crystal, symmetry, case, functional, remark, result
Si5O(PO4)6 (silicon oxide phosphate), R-3, (10-14) facet, r²SCAN+rVV10, perhaps lowered by a distortion, surface energy γ 1.65 J/m^2
Nb2Fe3Co, P6_3/mmc, -, r2SCAN, -, net magnetization 1.48 μB/atom
Hg3ZrSe2Cl6, P21/c, -, r²SCAN+rVV10, -, rigidity modulus 10 GPa; Young's modulus E 27 GPa
CuZnGaSe3, Cm, -, HSE06, -, V/N 22.5 A^3/atom
MgZn3S4, P-43m, -, r²SCAN+rVV10, -, bulk modulus B_0 75 GPa
MgZn3Te4, I-42m, -, r2SCAN, -, ΔE_f -0.68 eV atom⁻¹
TaRuSb, F-43m, -, r2SCAN, -, "κ_L along a at 300 K (BTE, r2SCAN) 22.43 W m⁻¹ K⁻¹; κ_ph(300 K) parallel to b from the Peierls–Boltzmann equation at the r²SCAN level 22.43 W m⁻¹ K⁻¹; phonon thermal conductivity along the c axis at 300 K from r2SCAN Boltzmann transport calculations 22.43 W m⁻¹ K⁻¹; κ-weighted median phonon MFP (r2SCAN, BTE, 300 K) 55.3 nm; mean κ_lat at 300 K with no phonon–isotope scattering (r2SCAN phonon BTE) 22.74 W m⁻¹ K⁻¹; relative weight of four-phonon processes in the scattering of heat-conducting phonons at 300 K (r2SCAN Boltzmann transport) 2.6 %"
KSiH3, Pnma, (001) surface, r²SCAN+rVV10, -, surface energy γ 0.26 J/m^2